First-principles data

| Compound | Symmetry | Case | Functional | Remark | Triply degenerate eigenvalue of the elastic dipole tensor (q = 0, > 0 for dilatation of the crystal) [eV] |
|---|---|---|---|---|---|
| diamond cubic Si | Fd-3m | interstitial Co, in the lowest form on its migration path | r²SCAN | a rival form or path lies close; this method missed its lab check | -0.5 |